Computed values

Calculations on CaCu2Sn2 intermetallic in C2/m, monoclinic with DFT (r2SCAN) yield an energy of formation of -0.34 eV per atom.
Calculations on TaZn5 intermetallic in P-62m, hexagonal with DFT (r2SCAN) yield a density of states within about 0.2 eV of the Fermi level of 0.490 states/eV per atom, a Drude plasma energy (mean over directions) of 3.976 eV, a Drude plasma energy (in the basal plane) of 4.401 eV, a Drude plasma energy (along c) of 2.947 eV, a resistivity times mean free path, ρλ (mean over directions) of 13.37 10⁻¹⁶ Ω m² and a resistivity times mean free path, ρλ (in the basal plane) of 11.27 10⁻¹⁶ Ω m².
Calculations on CuSiAsS in R3m, rhombohedral with hybrid DFT (HSE06) yield a calculated smallest direct gap of 1.326 eV and a hole mass (harmonic mean over directions) of 0.374 m_e.
Calculations on Fe2Co in P-3m1 (+3% biaxial strain in the (0001) plane) with PET-OMat-S (machine-learned potential) yield an energy relative to the unstrained cell of 23.55 meV/atom and a mean in-plane stress, positive in tension of 10.75 GPa.
With DD-r²SCANH, we obtain for ordered Cs0.25K0.75H in I4/mmm, tetragonal (at p = 4.5 GPa) a calculated smallest direct gap of 4.827 eV.
With HSE06+D3, we obtain for H3OI in R3m, rhombohedral (remark: doubtful: two programs disagree under rVV10) a lattice constant c of 10.53 Å.
Calculations on Ag2HgSnSe2S2 in C2, monoclinic with DFT-PBEsol yield a calculated band gap of 0.00 eV.
Calculations on AuIn2 intermetallic in Fm-3m, cubic with DFT (r2SCAN) yield a lattice constant a of 6.574 Å, a density of 9.971 g/cm³, a mean distance to the nearest neighbour of 2.847 Å and a mean distance from In to its 4 nearest neighbours of 2.847 Å. When it is measured, a = 6.515 Å (fluorite type) and the density is 10.3 g/cm³.